amorphous InGaZnO4 (cooled at 3 K/ps), O atom (bonded to 3 In and 1 Zn; 3.40 Å from the defect) at an O vacancy holding two H (charge 0; as two H on metals; the missing O was bonded to 2 In and 1 Zn; nearest metals In at 2.0 Å, In at 2.1 Å, Zn at 2.2 Å, Ga at 2.9 Å and Zn at 3.3 Å)
functional: HSE06 on r2SCAN geometries
remark: such values missed their lab check; a learned potential made the glass
quadrupole coupling C_Q of ¹⁷O: -2.64 MHz